Formula & Space group & Case & Method & Remark & Result & lab value \\
\hline
Pd3CuAg2O6 & P2/m & - & GGA-PBEsol & - & Debye temperature (elastic) 260.6 K & - \\
LiGaTe2 & P3m1 & - & HSE06 hybrid DFT & - & computed E_gap 0.00 eV & LiGaTe2 (chalcopyrite, I-42d): band gap = 2.41 eV (single crystal, 298 K) \\
FeGa & P6/mmm & - & GGA-PBEsol & without LO-TO splitting & maximum zone-center phonon frequency (no LO-TO splitting) 312 cm^-1 & - \\
TiVMoCo & F-43m & - & r2SCAN meta-GGA & - & unit-cell edge length a 5.997 Å; density 7.811 g/cm3; average nearest-neighbour interatomic distance 2.597 Å & - \\
TaMo3C2N2 & P3m1 & - & HSE06 hybrid DFT & - & computed E_gap 0.00 eV & - \\
AgGa2Ge & P4/mmm & - & WC & - & mean atomic volume 18.0 Å3/atom & - \\
CsZnSb & R3m & - & r2SCAN meta-GGA & - & mean atomic volume 38.0 Å3/atom & - \\
Ga2CO & I-42d & at the lattice parameters of Al2CO & HSE06 hybrid DFT & - & computed E_gap 3.08 eV & - \\
RbLiMgS2 & I-4m2 & - & GGA-PBEsol & - & compression modulus 27 GPa & - \\
AuCu5Ga2 & I4/mmm & - & GGA-PBEsol & - & lowest optical-branch frequency at the BZ center (negative for an imaginary mode) 61.70 cm^-1; ρab (phonon-limited, 300 K) 6.386 micro-ohm cm; phonon-induced electrical resistivity in the c direction at 300 K 8.165 micro-ohm cm; total EPC strength λ 0.371; electron MFP at 300 K 12.07 nm & - \\
Y2ZnIn & Fm-3m & +1% biaxial strain in the (110) plane & HSE06 hybrid DFT & - & mean atomic volume 25.3 Å3/atom & - \\
TiRhCoZn & F-43m & at a pressure of 20 GPa & HSE06 hybrid DFT & - & computed E_gap 0.00 eV & - \\
Pb3Zn2SeTe4 & R3m & - & r2SCAN meta-GGA & - & density 6.060 g/cm3; average nearest-neighbour interatomic distance 2.793 Å; unit-cell edge length a 4.285 Å; unit cell dimension c 69.35 Å; mean distance between the lead site and the 4 closest atoms 3.178 Å & - \\
Hf2RuZn & P4/mmm & - & GGA-PBEsol & - & heat of formation -0.46 eV/atom & - \\
NbNi2 & P6/mmm & at a pressure of 12 GPa & r2SCAN meta-GGA & - & unit-cell edge length a 4.072 Å; unit cell dimension c 2.553 Å; density 9.527 g/cm3; average nearest-neighbour interatomic distance 2.418 Å; mean distance between the nickel site and the 11 closest atoms 2.564 Å & - \\
MgAg2SiSe4 & Pmn2_1 & - & GGA-PBEsol & - & lowest optical-branch frequency at the BZ center (negative for an imaginary mode) 25.00 cm^-1 & - \\